First-principles data

- LaGeSbO6 [P312], wavelength: 193, thickness: 1200, diameter: 40, bias: 3, gap: HSE06, bands: semilocal: HSE06, with r²SCAN's spin-orbit correction calculated band gap in the photodiode 5.52 eV
- AcAlO3 [Pm-3m]: r2SCAN electronic permittivity by r2SCAN 4.14